At the DFT (r2SCAN) level, InSc₃N₄ [Cmmm] (+2% [001] uniaxial strain) shows an average volume per atom of 11.9 Å³/atom.

According to PET-OMat-S (machine-learned potential), ZnCd₂SeTe₂ [Imm2] ([010], [001] shear strain component = +4.5%) has a ΔE vs. the undeformed cell of 4.235 meV per atom and a τ of 0.945 GPa.

According to rev-vdW-DF2, Au₄C₂Ge [R3m] has a DOS near EF (about ±0.2 eV) of 0.440 states/eV per atom.

According to Stillinger-Weber (force field), 10H-zinc sulphide (-1.6% equibiaxial strain in (0001)) has a ΔE vs. the undeformed cell of 3.923 meV per atom and a ⟨σ∥⟩ (tension positive) of -2.231 GPa.

According to PET-MAD-S 1.6 (machine-learned potential), SnSiGe₂O₈ [P2/m] has an average volume per atom of 9.6 Å³/atom.

According to HSE06@PBE, Cd3TeO6 [P21/c] (+2% biaxial strain in the (001) plane, other dimensions held) has a computed Eg (direct) of 1.932 eV.

At the rev-vdW-DF2 level, Cu2OF2 [C2/m] shows a formation energy per atom of -1.19 eV per atom.

According to DFT-PBEsol, Co (cobalt) [Fm3̄m] (FM) has a lattice constant a of 3.463 Å, a ρ_calc of 9.425 g/cc and a mean NN distance of 2.449 Å. Experiment gives Co (alpha, fcc, Fm-3m) a = 3.537 Å. Experiment gives Co (fcc, Fm-3m) a density of 8.793 g/cm³ (298 K, X-ray).

According to HSEsol, In₂Ba₃O₆ [I4/mmm] has a computed Eg (direct) of 2.773 eV.

At the HSEsol level, TiZr₂Pb₃O₉ [Pm] (+2% equibiaxial strain in (001)) shows a computed bandgap of 3.62 eV.

At the r2SCAN+rVV10 level, PbAgKN₂ [P4̄m2] shows a DOS near EF (about ±0.2 eV) of 0.993 states/eV per atom.

According to DFT (LDA), Ti₄NbN₅ [R3̄m] (remark: doubtful: it includes the strain energy of another functional's geometry) has a formation energy per atom of -2.03 eV per atom.

At the DFT-PBEsol level, Pt₅Ge₂Si₃ [C2/m] (lattice parameters set to Co₅Ge₂Si₃ values) shows a DOS near EF (about ±0.2 eV) of 0.277 states/eV per atom.

According to hybrid DFT (HSE06), PbHgS2 [R-3m] has a computed bandgap of 0.71 eV.

At the DFT-PBEsol level, zinc-blende lithium iodide shows a direction-averaged optical dielectric constant of 3.290. Measurements on LiI (Fm-3m) find an electronic permittivity of 3.8.

According to MACE-MPA-0 (machine-learned potential), NbTaLuLaO₈ [P2] (-1% equibiaxial strain in (010)) has a ΔE vs. the undeformed cell of 2.345 meV per atom and a ⟨σ∥⟩ (tension positive) of -2.862 GPa.

According to DFT-PBEsol, HgCsBr₃ [Pm3̄m] has a Voigt–Reuss–Hill shear modulus of 10.15 GPa, a Young's modulus (Voigt–Reuss–Hill average) of 27.23 GPa, a stiffness matrix element C11 of 48.31 GPa, a stiffness matrix element C12 of 18.98 GPa, a stiffness matrix element C44 of 7.90 GPa and a Poisson's ratio (Voigt–Reuss–Hill average) of 0.342.

At the DFT-PBE level, LaBiGa2O6 [R3] shows a Debye temperature from elastic constants of 410.0 K.

At the PET-OMat-S (machine-learned potential) level, NiRhMnGe [F4̄3m] shows an average volume per atom of 13.2 Å³/atom.

At the PET-OMat-S (machine-learned potential) level, Pd2Si [Fm-3m] (+1.5% biaxial strain in the (001) plane, other dimensions held) shows a ΔE vs. the undeformed cell of 6.971 meV per atom and a ⟨σ∥⟩ (tension positive) of 4.564 GPa.

At the PBE+D3 level, rock-salt CdS [Fm-3m] shows a computed Eg (direct) of 1.794 eV. When CdS (wurtzite, P63mc) is measured, the band gap is 2.41 eV (direct).

At the DFT-PBE level, Ni₃PtCo₂Fe₂ [P4mm] (-3% [001] uniaxial strain) shows an avg. transverse strain εT of 1.193 %.

According to DFT (LDA), tetragonal iron(II) telluride [P4/nmm] has a DOS near EF (about ±0.2 eV) of 0.671 states/eV per atom, a mean carrier speed at the Fermi energy of 3.292 10⁵ m/s, a spin polarization around the Fermi energy of 29.99 % and a largest atomic spin magnetic moment of 2.352 Bohr magnetons. Measurements on it find an ordered moment of 2 μB (for Fe).

According to PET-OMAD-S (machine-learned potential), W₃Ti₂HfN₆ [P3m1] (+1% equibiaxial strain in (0001)) has an average volume per atom of 10.2 Å³/atom.